{"compound": "Al1 Co6 Ni1", "space_group": "P4/mmm", "method": "DFT-PBEsol", "lowest optical phonon at the zone centre (negative if imaginary) [cm⁻¹]": 143.8}